Relaxed structures from a DFT study of Y on Rh's site at the 1/2⟨110⟩ edge dislocation in Rh (Fm-3m)

They can include metastable forms and reference structures, such as a clean host or a free molecule. Learned potentials proposed many of the starting structures, and made any amorphous part.

The defect in the dipole's cell (Rh743Y), relaxed in PBEsol with the first 502 atoms held:
744
Lattice="41.6992 0 0 0.0692 26.1953 2.3156 0 0 9.2623" pbc="T T T"
Rh 16.78 1.034 0.742
Rh 36.153 1.019 0.745
Rh 14 1.176 0.719
Rh 11.214 1.309 0.691
Rh 22.491 7.32 0.716
Rh 25.157 7.276 0.715
Rh 27.825 7.275 0.715
Rh 30.493 7.317 0.715
Rh 19.832 7.403 0.717
Rh 33.156 7.396 0.716
Rh 17.188 7.516 0.725
Rh 35.806 7.503 0.72
Rh 38.43 7.634 0.739
Rh 25.084 0.738 0.801
Rh 27.861 0.737 0.801
Rh 22.314 0.795 0.788
Rh 30.628 0.792 0.788
Rh 19.55 0.901 0.766
Rh 33.389 0.894 0.767
Rh 14.578 7.658 0.751
Rh 12.017 7.824 0.811
Rh 41.007 7.792 0.788
Rh 1.848 7.905 0.868
Rh 4.384 7.889 0.949
Rh 9.481 7.899 0.9
Rh 6.939 7.875 0.963
Rh 7.033 3.547 1.344
Rh 12.718 3.399 1.441
Rh 1.308 3.503 1.411
Rh 9.903 3.521 1.391
Rh 4.162 3.551 1.354
Rh 23.942 16.073 1.432
Rh 26.51 16.068 1.42
Rh 29.078 16.066 1.433
Rh 23.738 2.932 1.529
Rh 26.478 2.904 1.532
Rh 29.216 2.93 1.529
Rh 20.998 3.008 1.517
Rh 31.953 3.004 1.519
Rh 18.252 3.119 1.499
Rh 34.696 3.109 1.502
Rh 37.447 3.234 1.481
Rh 15.493 3.253 1.474
Rh 40.213 3.371 1.452
Rh 21.224 9.548 1.485
Rh 23.859 9.484 1.477
Rh 26.498 9.463 1.474
Rh 29.138 9.481 1.477
Rh 31.776 9.541 1.483
Rh 18.597 9.649 1.496
Rh 34.407 9.638 1.492
Rh 15.987 9.783 1.515
Rh 37.022 9.764 1.509
Rh 13.395 9.936 1.548
Rh 21.361 16.123 1.467
Rh 31.661 16.115 1.47
Rh 34.248 16.243 1.51
Rh 18.775 16.253 1.508
Rh 16.181 16.405 1.539
Rh 10.809 10.058 1.59
Rh 13.569 16.535 1.557
Rh 5.607 5.671 1.94
Rh 2.731 5.662 2.002
Rh 8.459 5.662 1.965
Rh 11.401 5.601 2.108
Rh 25.235 18.293 2.093
Rh 27.79 18.286 2.097
Rh 16.992 5.339 2.244
Rh 35.967 5.327 2.25
Rh 14.24 5.472 2.208
Rh 38.702 5.452 2.223
Rh 41.498 5.583 2.156
Rh 22.575 11.704 2.241
Rh 25.194 11.664 2.229
Rh 27.812 11.662 2.229
Rh 30.432 11.698 2.241
Rh 22.695 18.273 2.163
Rh 30.329 18.262 2.172
Rh 20.159 18.365 2.249
Rh 22.426 5.138 2.272
Rh 25.132 5.09 2.277
Rh 27.836 5.09 2.277
Rh 30.541 5.136 2.273
Rh 19.714 5.225 2.262
Rh 33.25 5.219 2.264
Rh 19.958 11.789 2.258
Rh 33.052 11.78 2.257
Rh 17.351 11.916 2.278
Rh 35.662 11.901 2.276
Rh 14.754 12.065 2.305
Rh 12.157 12.201 2.336
Rh 32.866 18.359 2.256
Rh 17.592 18.531 2.305
Rh 14.976 18.669 2.328
Rh 18.145 25.012 2.33
Rh 34.92 25 2.33
Rh 15.367 25.154 2.306
Rh 12.598 25.284 2.283
Rh 23.721 24.787 2.385
Rh 26.539 24.764 2.396
Rh 29.353 24.784 2.384
Rh 20.931 24.876 2.357
Rh 32.139 24.871 2.355
Rh 15.391 1.105 3.046
Rh 37.538 1.086 3.05
Rh 12.607 1.247 3.021
Rh 9.82 1.358 2.991
Rh 23.824 7.293 3.031
Rh 26.491 7.27 3.03
Rh 29.16 7.291 3.031
Rh 21.16 7.357 3.032
Rh 31.826 7.352 3.031
Rh 34.484 7.447 3.033
Rh 18.507 7.456 3.035
Rh 15.878 7.583 3.05
Rh 37.122 7.566 3.042
Rh 21.312 13.932 3.018
Rh 23.912 13.874 2.99
Rh 26.507 13.86 2.98
Rh 29.102 13.869 2.991
Rh 31.704 13.924 3.019
Rh 34.305 14.039 3.05
Rh 26.473 0.73 3.118
Rh 20.932 0.843 3.093
Rh 23.698 0.76 3.112
Rh 29.246 0.758 3.112
Rh 32.009 0.839 3.093
Rh 18.166 0.966 3.069
Rh 34.77 0.955 3.071
Rh 13.291 7.742 3.093
Rh 39.725 7.71 3.074
Rh 0.58 7.864 3.14
Rh 18.713 14.05 3.051
Rh 16.117 14.2 3.079
Rh 13.514 14.338 3.102
Rh 16.527 20.783 3.133
Rh 13.798 20.905 3.111
Rh 3.115 7.908 3.229
Rh 10.748 7.88 3.169
Rh 19.302 20.645 3.183
Rh 33.753 20.635 3.176
Rh 5.66 7.875 3.282
Rh 8.213 7.888 3.255
Rh 22.202 20.537 3.324
Rh 30.872 20.53 3.307
Rh 25.11 20.503 3.421
Rh 27.954 20.499 3.417
Rh 2.727 3.541 3.696
Rh 5.598 3.55 3.658
Rh 8.47 3.543 3.677
Rh 11.318 3.47 3.736
Rh 25.227 16.07 3.738
Rh 27.792 16.065 3.739
Rh 25.108 2.911 3.847
Rh 27.847 2.91 3.847
Rh 22.369 2.965 3.84
Rh 30.584 2.962 3.841
Rh 19.627 3.06 3.824
Rh 33.324 3.054 3.827
Rh 16.875 3.184 3.803
Rh 36.07 3.17 3.808
Rh 14.108 3.325 3.774
Rh 38.828 3.302 3.783
Rh 41.604 3.441 3.75
Rh 22.541 9.511 3.796
Rh 25.179 9.468 3.791
Rh 27.818 9.467 3.79
Rh 30.457 9.506 3.795
Rh 19.909 9.594 3.805
Rh 33.093 9.586 3.803
Rh 17.29 9.713 3.82
Rh 35.717 9.698 3.815
Rh 38.323 9.835 3.837
Rh 14.689 9.859 3.846
Rh 22.653 16.088 3.763
Rh 30.368 16.08 3.765
Rh 20.069 16.18 3.804
Rh 32.954 16.171 3.806
Rh 17.48 16.331 3.841
Rh 12.102 10.006 3.884
Rh 9.517 10.087 3.924
Rh 14.877 16.474 3.865
Rh 20.824 22.717 3.941
Rh 32.239 22.713 3.938
Rh 18.038 22.864 3.904
Rh 15.274 23.003 3.876
Rh 23.664 22.631 3.999
Rh 26.537 22.621 4.026
Rh 29.408 22.625 3.994
Rh 9.921 5.642 4.338
Rh 4.181 5.672 4.271
Rh 7.027 5.668 4.258
Rh 1.252 5.631 4.398
Rh 23.962 18.278 4.437
Rh 26.513 18.297 4.4
Rh 29.061 18.266 4.444
Rh 15.623 5.404 4.545
Rh 12.839 5.542 4.488
Rh 40.089 5.519 4.515
Rh 26.503 11.659 4.543
Rh 21.428 18.301 4.524
Rh 31.596 18.293 4.532
Rh 23.779 5.109 4.591
Rh 26.484 5.084 4.593
Rh 29.188 5.107 4.591
Rh 21.071 5.178 4.583
Rh 31.895 5.173 4.585
Rh 18.355 5.279 4.57
Rh 34.607 5.27 4.573
Rh 37.33 5.388 4.554
Rh 21.266 11.741 4.565
Rh 23.885 11.679 4.55
Rh 29.122 11.675 4.55
Rh 31.743 11.733 4.564
Rh 18.653 11.848 4.583
Rh 34.359 11.836 4.581
Rh 16.052 11.989 4.606
Rh 13.456 12.138 4.636
Rh 18.882 18.449 4.597
Rh 16.289 18.604 4.635
Rh 16.755 25.083 4.633
Rh 13.981 25.221 4.61
Rh 22.324 24.823 4.688
Rh 25.126 24.769 4.709
Rh 27.951 24.767 4.708
Rh 30.748 24.82 4.686
Rh 19.538 24.941 4.658
Rh 33.53 24.933 4.658
Rh 11.214 1.309 5.322
Rh 22.491 7.32 5.347
Rh 25.157 7.276 5.346
Rh 27.825 7.275 5.346
Rh 30.493 7.317 5.347
Rh 19.832 7.403 5.348
Rh 33.156 7.396 5.347
Rh 22.613 13.896 5.318
Rh 25.21 13.864 5.298
Rh 27.803 13.86 5.298
Rh 30.403 13.889 5.319
Rh 20.012 13.984 5.35
Rh 25.084 0.738 5.432
Rh 27.861 0.737 5.432
Rh 22.314 0.795 5.419
Rh 30.628 0.792 5.419
Rh 19.55 0.901 5.397
Rh 33.389 0.894 5.398
Rh 16.78 1.034 5.373
Rh 36.153 1.019 5.376
Rh 14 1.176 5.35
Rh 17.188 7.516 5.356
Rh 35.806 7.503 5.351
Rh 38.43 7.634 5.37
Rh 14.578 7.658 5.382
Rh 12.017 7.824 5.443
Rh 41.007 7.792 5.419
Rh 33.005 13.975 5.351
Rh 17.415 14.124 5.381
Rh 14.817 14.272 5.407
Rh 15.16 20.847 5.436
Rh 1.848 7.905 5.5
Rh 9.481 7.899 5.531
Rh 32.336 20.574 5.542
Rh 17.906 20.715 5.468
Rh 4.384 7.889 5.58
Rh 6.939 7.875 5.594
Rh 20.728 20.582 5.555
Rh 23.672 20.511 5.707
Rh 26.531 20.5 5.743
Rh 29.397 20.505 5.696
Rh 1.308 3.503 6.042
Rh 7.033 3.547 5.975
Rh 9.903 3.521 6.022
Rh 4.162 3.551 5.985
Rh 20.998 3.008 6.148
Rh 18.252 3.119 6.13
Rh 34.696 3.109 6.133
Rh 37.447 3.234 6.112
Rh 15.493 3.252 6.105
Rh 12.718 3.399 6.072
Rh 40.213 3.371 6.083
Rh 21.224 9.548 6.116
Rh 23.859 9.484 6.108
Rh 26.498 9.463 6.105
Rh 29.138 9.481 6.108
Rh 31.776 9.541 6.114
Rh 18.597 9.649 6.127
Rh 34.407 9.638 6.123
Rh 15.987 9.783 6.147
Rh 37.022 9.764 6.14
Rh 21.361 16.123 6.098
Rh 23.942 16.073 6.063
Rh 26.51 16.068 6.051
Rh 29.078 16.066 6.064
Rh 31.661 16.115 6.101
Rh 34.248 16.243 6.141
Rh 18.775 16.253 6.139
Rh 23.738 2.932 6.16
Rh 26.478 2.904 6.163
Rh 29.216 2.93 6.161
Rh 31.953 3.004 6.15
Rh 13.395 9.936 6.179
Rh 10.809 10.058 6.221
Rh 16.181 16.405 6.17
Rh 13.569 16.535 6.188
Rh 19.427 22.79 6.237
Rh 33.633 22.782 6.235
Rh 16.654 22.935 6.205
Rh 13.897 23.066 6.181
Rh 25.101 22.624 6.336
Rh 27.972 22.62 6.333
Rh 22.235 22.659 6.284
Rh 30.832 22.655 6.279
Rh 2.731 5.662 6.633
Rh 5.607 5.671 6.571
Rh 8.459 5.662 6.597
Rh 11.401 5.601 6.739
Rh 25.235 18.293 6.724
Rh 27.79 18.286 6.728
Rh 14.24 5.472 6.839
Rh 41.498 5.583 6.787
Rh 22.695 18.273 6.794
Rh 30.329 18.262 6.803
Rh 22.426 5.138 6.903
Rh 25.132 5.09 6.908
Rh 27.836 5.09 6.908
Rh 30.541 5.136 6.904
Rh 19.714 5.225 6.893
Rh 33.25 5.219 6.895
Rh 16.992 5.339 6.875
Rh 35.967 5.327 6.881
Rh 38.702 5.452 6.854
Rh 22.575 11.704 6.872
Rh 25.194 11.664 6.86
Rh 27.812 11.662 6.861
Rh 30.432 11.698 6.872
Rh 19.958 11.789 6.889
Rh 33.052 11.78 6.888
Rh 17.351 11.916 6.909
Rh 35.662 11.901 6.907
Rh 14.754 12.065 6.936
Rh 20.159 18.365 6.88
Rh 32.866 18.359 6.887
Rh 17.592 18.531 6.936
Rh 15.367 25.154 6.937
Rh 12.598 25.284 6.914
Rh 12.157 12.201 6.967
Rh 14.976 18.669 6.959
Rh 23.721 24.787 7.016
Rh 26.539 24.764 7.027
Rh 29.353 24.784 7.015
Rh 20.931 24.876 6.988
Rh 32.139 24.871 6.986
Rh 18.145 25.012 6.961
Rh 34.92 25 6.961
Rh 9.82 1.358 7.622
Rh 21.312 13.932 7.649
Rh 23.912 13.874 7.621
Rh 26.507 13.86 7.611
Rh 29.102 13.869 7.622
Rh 31.704 13.924 7.65
Rh 26.473 0.73 7.749
Rh 20.932 0.843 7.724
Rh 23.698 0.76 7.743
Rh 29.246 0.758 7.742
Rh 32.009 0.839 7.724
Rh 18.166 0.966 7.7
Rh 34.77 0.955 7.702
Rh 15.391 1.105 7.677
Rh 37.538 1.086 7.681
Rh 12.607 1.247 7.652
Rh 23.824 7.293 7.662
Rh 26.491 7.27 7.661
Rh 29.16 7.291 7.662
Rh 21.16 7.357 7.663
Rh 31.826 7.352 7.662
Rh 34.484 7.447 7.663
Rh 18.507 7.456 7.666
Rh 15.878 7.583 7.681
Rh 37.122 7.566 7.673
Rh 13.291 7.742 7.723
Rh 39.725 7.71 7.705
Rh 34.305 14.039 7.682
Rh 18.713 14.05 7.682
Rh 16.117 14.2 7.711
Rh 13.514 14.338 7.733
Rh 13.798 20.905 7.742
Rh 0.58 7.864 7.771
Rh 10.748 7.88 7.8
Rh 19.302 20.645 7.814
Rh 33.753 20.635 7.808
Rh 16.527 20.783 7.764
Rh 3.115 7.909 7.86
Rh 5.66 7.875 7.913
Rh 8.213 7.888 7.885
Rh 30.872 20.53 7.938
Rh 22.202 20.537 7.955
Rh 27.955 20.499 8.048
Rh 25.11 20.503 8.052
Rh 2.727 3.541 8.327
Rh 5.598 3.55 8.288
Rh 8.47 3.543 8.308
Rh 16.874 3.183 8.434
Rh 36.07 3.17 8.439
Rh 14.108 3.325 8.405
Rh 38.828 3.302 8.414
Rh 41.604 3.441 8.381
Rh 11.318 3.469 8.366
Rh 22.541 9.511 8.427
Rh 25.179 9.468 8.421
Rh 27.818 9.467 8.421
Rh 30.457 9.506 8.426
Rh 19.909 9.594 8.436
Rh 33.093 9.586 8.434
Rh 35.717 9.698 8.446
Rh 22.653 16.088 8.394
Rh 25.227 16.07 8.369
Rh 27.792 16.065 8.37
Rh 30.368 16.08 8.396
Rh 20.069 16.18 8.434
Rh 32.954 16.171 8.437
Rh 25.108 2.911 8.478
Rh 27.847 2.91 8.478
Rh 22.369 2.965 8.471
Rh 30.584 2.962 8.472
Rh 19.627 3.06 8.455
Rh 33.324 3.054 8.457
Rh 17.29 9.713 8.451
Rh 38.323 9.835 8.468
Rh 14.689 9.859 8.477
Rh 12.102 10.006 8.515
Rh 17.48 16.331 8.471
Rh 14.877 16.474 8.496
Rh 18.038 22.864 8.535
Rh 15.274 23.003 8.507
Rh 9.517 10.087 8.555
Rh 23.664 22.631 8.631
Rh 29.408 22.625 8.625
Rh 20.824 22.717 8.572
Rh 32.239 22.713 8.569
Rh 26.537 22.621 8.657
Rh 4.181 5.672 8.902
Rh 7.027 5.668 8.889
Rh 1.251 5.631 9.029
Rh 9.921 5.642 8.969
Rh 26.513 18.297 9.031
Rh 12.839 5.542 9.119
Rh 40.089 5.519 9.145
Rh 23.962 18.278 9.068
Rh 29.061 18.266 9.075
Rh 23.779 5.109 9.221
Rh 26.484 5.084 9.224
Rh 29.188 5.107 9.222
Rh 21.071 5.178 9.214
Rh 31.895 5.173 9.216
Rh 18.355 5.279 9.201
Rh 34.607 5.27 9.204
Rh 15.623 5.404 9.176
Rh 37.33 5.388 9.185
Rh 21.266 11.741 9.196
Rh 23.885 11.679 9.181
Rh 26.503 11.659 9.174
Rh 29.122 11.675 9.181
Rh 31.743 11.733 9.195
Rh 18.653 11.848 9.214
Rh 34.359 11.836 9.212
Rh 16.052 11.989 9.237
Rh 21.428 18.301 9.155
Rh 31.596 18.293 9.163
Rh 18.882 18.449 9.228
Rh 13.981 25.221 9.241
Rh 13.456 12.138 9.266
Rh 16.289 18.604 9.266
Rh 22.324 24.823 9.319
Rh 25.126 24.769 9.34
Rh 27.95 24.767 9.339
Rh 30.748 24.82 9.317
Rh 19.538 24.941 9.289
Rh 33.53 24.933 9.288
Rh 16.755 25.083 9.264
Rh 22.613 13.896 9.949
Rh 25.21 13.864 9.928
Rh 27.803 13.861 9.929
Rh 30.403 13.889 9.95
Rh 20.012 13.984 9.981
Rh 33.005 13.975 9.982
Rh 17.415 14.124 10.012
Rh 14.817 14.272 10.038
Rh 17.906 20.715 10.099
Rh 15.16 20.847 10.066
Rh 20.728 20.582 10.186
Rh 32.336 20.574 10.173
Rh 23.673 20.511 10.338
Rh 29.397 20.505 10.327
Rh 26.531 20.5 10.374
Rh 16.654 22.935 10.836
Rh 13.897 23.066 10.812
Rh 22.235 22.659 10.915
Rh 30.833 22.655 10.91
Rh 19.427 22.79 10.867
Rh 33.633 22.782 10.866
Rh 25.101 22.624 10.966
Rh 27.972 22.619 10.964
Rh 38.924 1.155 0.723
Rh 0.004 1.288 0.698
Rh 2.791 1.384 0.669
Rh 5.603 1.41 0.654
Rh 8.423 1.391 0.663
Rh 39.62 9.909 1.538
Rh 36.84 16.387 1.539
Rh 0.507 10.039 1.577
Rh 3.093 10.1 1.615
Rh 5.664 10.098 1.633
Rh 8.23 10.098 1.623
Rh 39.451 16.515 1.558
Rh 0.378 16.609 1.569
Rh 10.945 16.631 1.566
Rh 3.026 16.691 1.589
Rh 5.675 16.699 1.579
Rh 8.311 16.689 1.574
Rh 7.065 25.438 2.248
Rh 38.261 12.04 2.299
Rh 40.859 12.177 2.329
Rh 35.432 18.519 2.308
Rh 38.044 18.652 2.326
Rh 1.632 18.844 2.283
Rh 12.336 18.779 2.334
Rh 40.689 18.761 2.332
Rh 4.369 18.895 2.283
Rh 7.018 18.897 2.332
Rh 9.683 18.857 2.332
Rh 37.691 25.137 2.309
Rh 40.456 25.264 2.286
Rh 1.516 25.378 2.263
Rh 9.836 25.387 2.261
Rh 1.765 12.261 2.362
Rh 4.366 12.295 2.385
Rh 6.962 12.304 2.388
Rh 9.558 12.278 2.368
Rh 40.311 1.225 3.028
Rh 1.396 1.344 2.999
Rh 4.192 1.405 2.975
Rh 7.018 1.408 2.972
Rh 2.968 21.121 3.046
Rh 36.9 14.181 3.077
Rh 39.499 14.314 3.097
Rh 0.405 14.391 3.109
Rh 10.903 14.438 3.119
Rh 3.044 14.475 3.133
Rh 5.68 14.475 3.133
Rh 8.289 14.492 3.133
Rh 36.515 20.769 3.131
Rh 39.238 20.887 3.113
Rh 0.268 20.982 3.103
Rh 11.089 21.005 3.098
Rh 5.665 21.082 3.094
Rh 8.384 21.068 3.093
Rh 35.54 16.317 3.842
Rh 1.562 23.215 3.839
Rh 9.787 23.217 3.841
Rh 4.309 23.273 3.831
Rh 7.047 23.266 3.833
Rh 40.913 9.979 3.872
Rh 1.802 10.08 3.914
Rh 4.38 10.101 3.944
Rh 6.947 10.097 3.947
Rh 38.14 16.452 3.863
Rh 1.676 16.598 3.873
Rh 4.375 16.642 3.879
Rh 12.26 16.588 3.878
Rh 40.758 16.565 3.878
Rh 6.997 16.698 3.892
Rh 9.631 16.662 3.885
Rh 35.016 22.853 3.903
Rh 37.774 22.987 3.878
Rh 12.526 23.125 3.856
Rh 40.523 23.106 3.856
Rh 36.963 11.97 4.603
Rh 39.56 12.112 4.63
Rh 34.143 18.441 4.602
Rh 36.735 18.588 4.638
Rh 13.658 18.728 4.648
Rh 39.336 18.71 4.649
Rh 36.306 25.069 4.634
Rh 39.073 25.202 4.612
Rh 0.135 25.329 4.588
Rh 11.218 25.341 4.586
Rh 2.901 25.413 4.568
Rh 8.453 25.42 4.567
Rh 5.678 25.451 4.561
Rh 0.462 12.226 4.664
Rh 10.857 12.247 4.668
Rh 3.066 12.292 4.693
Rh 5.664 12.301 4.707
Rh 8.258 12.297 4.697
Rh 0.263 18.805 4.651
Rh 11.007 18.823 4.65
Y 3.001 18.889 4.655
Rh 5.742 18.904 4.652
Rh 8.38 18.883 4.652
Rh 0.002 1.289 5.331
Rh 2.791 1.383 5.301
Rh 5.604 1.411 5.287
Rh 8.423 1.391 5.295
Rh 38.924 1.155 5.355
Rh 35.602 14.109 5.38
Rh 38.202 14.251 5.404
Rh 12.21 14.393 5.426
Rh 40.811 14.375 5.424
Rh 1.73 14.452 5.444
Rh 9.593 14.472 5.443
Rh 37.875 20.832 5.437
Rh 40.588 20.945 5.42
Rh 9.74 21.045 5.412
Rh 12.445 20.958 5.419
Rh 1.569 21.089 5.428
Rh 4.365 21.145 5.422
Rh 7.04 21.091 5.405
Rh 4.357 14.493 5.457
Rh 6.974 14.507 5.455
Rh 35.14 20.703 5.464
Rh 2.935 23.25 6.15
Rh 39.619 9.908 6.169
Rh 0.508 10.041 6.21
Rh 3.093 10.099 6.248
Rh 36.841 16.388 6.171
Rh 39.452 16.517 6.187
Rh 0.393 16.626 6.194
Rh 3.025 16.627 6.245
Rh 10.945 16.631 6.198
Rh 5.659 16.715 6.203
Rh 8.309 16.691 6.204
Rh 36.396 22.922 6.205
Rh 39.142 23.051 6.184
Rh 0.165 23.19 6.175
Rh 11.156 23.176 6.164
Rh 5.705 23.305 6.159
Rh 8.424 23.251 6.154
Rh 5.664 10.1 6.264
Rh 8.23 10.097 6.255
Rh 38.262 12.041 6.93
Rh 35.432 18.519 6.94
Rh 37.688 25.138 6.94
Rh 40.453 25.268 6.918
Rh 1.519 25.379 6.894
Rh 4.285 25.441 6.879
Rh 7.067 25.442 6.88
Rh 9.839 25.389 6.893
Rh 40.86 12.179 6.961
Rh 1.763 12.265 6.994
Rh 4.368 12.299 7.018
Rh 6.96 12.306 7.019
Rh 9.557 12.279 6.999
Rh 38.044 18.652 6.965
Rh 1.631 18.844 7.021
Rh 12.336 18.779 6.965
Rh 40.688 18.764 6.971
Rh 4.372 18.894 7.023
Rh 7.018 18.9 6.972
Rh 9.683 18.858 6.971
Rh 1.397 1.344 7.629
Rh 4.192 1.406 7.604
Rh 7.016 1.405 7.603
Rh 40.313 1.222 7.659
Rh 36.902 14.181 7.708
Rh 39.504 14.316 7.729
Rh 0.422 14.425 7.749
Rh 39.237 20.889 7.742
Rh 0.246 20.997 7.73
Rh 11.09 21.005 7.73
Rh 2.968 21.053 7.705
Rh 5.686 21.098 7.721
Rh 8.385 21.071 7.722
Rh 10.901 14.439 7.75
Rh 3.044 14.457 7.787
Rh 5.664 14.51 7.772
Rh 8.284 14.494 7.765
Rh 36.514 20.768 7.763
Rh 40.914 9.981 8.504
Rh 1.802 10.08 8.546
Rh 35.542 16.317 8.473
Rh 38.143 16.454 8.496
Rh 12.259 16.588 8.509
Rh 40.763 16.568 8.507
Rh 1.703 16.651 8.529
Rh 4.349 16.696 8.534
Rh 6.992 16.7 8.521
Rh 9.628 16.665 8.517
Rh 35.016 22.853 8.534
Rh 37.773 22.987 8.51
Rh 12.526 23.125 8.487
Rh 40.516 23.109 8.494
Rh 1.563 23.205 8.464
Rh 9.788 23.218 8.473
Rh 4.309 23.263 8.456
Rh 7.054 23.269 8.471
Rh 4.38 10.101 8.576
Rh 6.946 10.099 8.578
Rh 36.962 11.97 9.233
Rh 34.141 18.441 9.233
Rh 39.071 25.204 9.246
Rh 0.137 25.323 9.222
Rh 11.219 25.342 9.218
Rh 2.901 25.41 9.201
Rh 5.676 25.445 9.194
Rh 8.455 25.421 9.201
Rh 39.56 12.112 9.26
Rh 0.462 12.231 9.292
Rh 10.857 12.247 9.299
Rh 3.066 12.293 9.323
Rh 5.664 12.307 9.336
Rh 8.258 12.296 9.326
Rh 36.734 18.588 9.269
Rh 13.66 18.728 9.279
Rh 39.359 18.71 9.281
Rh 0.289 18.808 9.283
Rh 11.009 18.823 9.282
Rh 3 18.876 9.282
Rh 5.715 18.902 9.284
Rh 8.356 18.883 9.283
Rh 36.305 25.07 9.267
Rh 35.603 14.109 10.011
Rh 38.2 14.25 10.034
Rh 1.61 21.033 10.029
Rh 9.736 21.043 10.042
Rh 4.325 21.085 10.024
Rh 7.034 21.089 10.04
Rh 12.21 14.394 10.057
Rh 40.807 14.374 10.051
Rh 1.73 14.459 10.08
Rh 4.357 14.502 10.092
Rh 6.978 14.505 10.082
Rh 9.594 14.471 10.073
Rh 35.142 20.702 10.095
Rh 37.878 20.831 10.067
Rh 40.594 20.945 10.055
Rh 12.443 20.958 10.05
Rh 36.398 22.921 10.836
Rh 39.148 23.049 10.815
Rh 0.196 23.159 10.794
Rh 8.418 23.248 10.785
Rh 11.155 23.175 10.795
Rh 2.936 23.269 10.757
Rh 5.676 23.271 10.778
Rh 4.289 25.44 11.51
